Calculated properties

Formula & Symmetry & System & Theory & Remark & Result \\
\hline
Y2OTe2 & P-6m2 & (11-20)-oriented surface, 8.0 Å film & GGA-PBE & - & average distance from each atom to its closest neighbor 2.633 Å; slab thickness d between the centres of the outermost atoms 7.061 Å; shortest nearest-neighbor distance 2.032 Å \\
LiNbO3-type ZnGeO3 & - & (11-20)-oriented surface, 7.6 Å film & GGA-PBE & - & average distance from each atom to its closest neighbor 1.843 Å; slab thickness d between the centres of the outermost atoms 7.312 Å; shortest nearest-neighbor distance 1.739 Å \\
intermetallic InBi & P4/nmm & (100)-oriented surface, 9.9 Å film & GGA-PBE & - & average distance from each atom to its closest neighbor 3.140 Å; slab thickness d between the centres of the outermost atoms 7.314 Å; shortest nearest-neighbor distance 3.124 Å \\
delta′-Ti2N & I41/amd & (001)-oriented surface, 6.6 Å film & GGA-PBEsol & - & average distance from each atom to its closest neighbor 2.034 Å; slab thickness d between the centres of the outermost atoms 4.627 Å; shortest nearest-neighbor distance 1.978 Å \\
HfSnSe4 & I41/a & (001) surface, 6.9 Å film & GGA-PBEsol & - & average distance from each atom to its closest neighbor 2.616 Å; slab thickness d between the centres of the outermost atoms 6.120 Å; shortest nearest-neighbor distance 2.600 Å \\
TiO2 (anatase) & - & (110)-oriented surface, 5.4 Å film & GGA-PBE & - & average distance from each atom to its closest neighbor 1.825 Å; slab thickness d between the centres of the outermost atoms 4.401 Å; shortest nearest-neighbor distance 1.798 Å \\
tungsten carbide WC & - & (11-20)-oriented film, about 9 Å thick, with P for the outermost C & GGA-PBE & - & average distance from each atom to its closest neighbor 2.112 Å; thickness excluding van der Waals radii 8.670 Å; distance from a substituent to the closest unsubstituted atom of the slab 2.466 Å \\
ordered Ga0.5Al0.5N & Pmc21 & (010)-oriented surface, 16.3 Å film & GGA-PBEsol & - & average distance from each atom to its closest neighbor 1.880 Å; slab thickness d between the centres of the outermost atoms 14.38 Å; shortest nearest-neighbor distance 1.806 Å \\
zinc-blende CuCl & F-43m & (110)-oriented surface, 9.6 Å film & GGA-PBE & doubtful: the cells may differ in a second way, such as a distortion that only some of them made, so their differences needn't come from the stated change & average distance from each atom to its closest neighbor 2.283 Å; slab thickness d between the centres of the outermost atoms 8.101 Å; shortest nearest-neighbor distance 2.245 Å \\
strontium hafnium tin oxide Sr2HfSnO6 & I4/m & (100)-oriented surface, 8.7 Å film & GGA-PBE & - & average distance from each atom to its closest neighbor 2.126 Å; slab thickness d between the centres of the outermost atoms 7.884 Å; shortest nearest-neighbor distance 1.947 Å \\
PdTeSe & P3m1 & (11-20)-oriented surface, 9.8 Å film & r²SCAN & - & average distance from each atom to its closest neighbor 2.514 Å; slab thickness d between the centres of the outermost atoms 7.576 Å; shortest nearest-neighbor distance 2.456 Å \\
intermetallic TiAl & P4/nmm & (100)-oriented surface, 9.8 Å film & r²SCAN & - & average distance from each atom to its closest neighbor 2.730 Å; slab thickness d between the centres of the outermost atoms 8.403 Å; shortest nearest-neighbor distance 2.669 Å \\
zirconium titanium nitride ZrTi2N3 & P-3m1 & (10-10)-oriented surface, 8.0 Å film & GGA-PBE & - & average distance from each atom to its closest neighbor 2.034 Å; slab thickness d between the centres of the outermost atoms 6.845 Å; shortest nearest-neighbor distance 1.937 Å \\
intermetallic TiAu2 & I4/mmm & (001)-oriented surface, 16.9 Å film & GGA-PBEsol & - & average distance from each atom to its closest neighbor 2.779 Å; slab thickness d between the centres of the outermost atoms 15.47 Å; shortest nearest-neighbor distance 2.761 Å \\
ordered PdTe0.5Se1.5 & P21 & two-dimensional (2D) nanosheet, 1 layer & rev-vdW-DF2 & - & average distance from each atom to its closest neighbor 2.475 Å; thickness excluding van der Waals radii 1.788 Å; unit-cell parameter a 5.752 Å; lattice parameter b 6.001 Å \\
chromium silicide CrSi2 & I4/mmm & (110)-oriented surface, 8.6 Å film & GGA-PBEsol & doubtful & average distance from each atom to its closest neighbor 2.409 Å; slab thickness d between the centres of the outermost atoms 6.538 Å; shortest nearest-neighbor distance 2.379 Å \\
hafnium molybdenum silicide HfMoSi & Pnma & (100)-oriented surface, 10.4 Å film & GGA-PBEsol & - & average distance from each atom to its closest neighbor 2.549 Å; slab thickness d between the centres of the outermost atoms 9.227 Å; shortest nearest-neighbor distance 2.401 Å \\
rock-salt KCl & Fm-3m & (001) surface, 6.2 Å film & GGA-PBEsol & doubtful & average distance from each atom to its closest neighbor 3.085 Å; shortest nearest-neighbor distance 3.085 Å \\
tantalum molybdenum selenide TaMoSe4 & Pmmn & two-dimensional (2D) nanosheet, 1 layer & PBE+D3(BJ) & - & average distance from each atom to its closest neighbor 2.558 Å; thickness excluding van der Waals radii 3.364 Å; unit-cell parameter a 3.367 Å; lattice parameter b 5.842 Å \\
zinc-blende FeN & - & (110)-oriented surface, 9.0 Å film & GGA-PBE & doubtful & average distance from each atom to its closest neighbor 1.805 Å; slab thickness d between the centres of the outermost atoms 7.650 Å; shortest nearest-neighbor distance 1.762 Å \\
intermetallic CoNiCu & P3m1 & (11-20)-oriented surface, 6.2 Å film & GGA-PBEsol & - & average distance from each atom to its closest neighbor 2.367 Å; slab thickness d between the centres of the outermost atoms 4.922 Å; shortest nearest-neighbor distance 2.296 Å \\
marcasite-type FeSe2 & - & (010)-oriented surface, 5.8 Å film & GGA-PBE & doubtful & average distance from each atom to its closest neighbor 2.306 Å; slab thickness d between the centres of the outermost atoms 4.553 Å; shortest nearest-neighbor distance 2.277 Å \\
Al5PAs4 & Cm & (010) surface, 4.0 Å film & GGA-PBEsol & - & average distance from each atom to its closest neighbor 2.365 Å; slab thickness d between the centres of the outermost atoms 2.578 Å; shortest nearest-neighbor distance 2.295 Å \\
rhenium cobalt phosphide ReCoP & Pnma & (010)-oriented surface, 7.5 Å film & GGA-PBEsol & - & average distance from each atom to its closest neighbor 2.235 Å; slab thickness d between the centres of the outermost atoms 5.820 Å; shortest nearest-neighbor distance 2.165 Å \\
titanium tin antimonide Ti3Sn2Sb2 & C2/m & (001)-oriented surface, 16.1 Å film & GGA-PBEsol & - & average distance from each atom to its closest neighbor 2.721 Å; slab thickness d between the centres of the outermost atoms 13.85 Å; shortest nearest-neighbor distance 2.631 Å \\
Ni2YB2C & I4/mmm & (100)-oriented surface, 5.3 Å film & GGA-PBE & - & average distance from each atom to its closest neighbor 1.833 Å; slab thickness d between the centres of the outermost atoms 3.742 Å; shortest nearest-neighbor distance 1.451 Å \\
K4ZnPAs & R3m & (11-20) surface, 8.5 Å film & GGA-PBEsol & - & average distance from each atom to its closest neighbor 2.774 Å; slab thickness d between the centres of the outermost atoms 5.713 Å; shortest nearest-neighbor distance 2.192 Å \\
chalcopyrite InLiTe2 & - & (110)-oriented surface, 9.2 Å film & GGA-PBE & - & average distance from each atom to its closest neighbor 2.748 Å; slab thickness d between the centres of the outermost atoms 7.670 Å; shortest nearest-neighbor distance 2.677 Å \\
KSbS2 & C2/c & (001)-oriented surface, 14.8 Å film & GGA-PBE & - & average distance from each atom to its closest neighbor 2.638 Å; slab thickness d between the centres of the outermost atoms 12.19 Å; shortest nearest-neighbor distance 2.368 Å \\
B1 PbTe & - & (110)-oriented surface, 11.6 Å film & GGA-PBE & - & average distance from each atom to its closest neighbor 3.170 Å; slab thickness d between the centres of the outermost atoms 9.268 Å; shortest nearest-neighbor distance 3.111 Å \\
tantalum lead selenide TaPbSe2 & P-6m2 & (11-20)-oriented surface, 3.5 Å film & GGA-PBE & - & average distance from each atom to its closest neighbor 2.678 Å; slab thickness d between the centres of the outermost atoms 2.207 Å; shortest nearest-neighbor distance 2.561 Å \\
ordered PtCd0.5Zn0.5 & - & (110)-oriented film, about 8 Å thick, with Ag for the outermost Cd & GGA-PBEsol & - & average distance from each atom to its closest neighbor 2.619 Å; thickness excluding van der Waals radii 6.317 Å; distance from a substituent to the closest unsubstituted atom of the slab 2.885 Å \\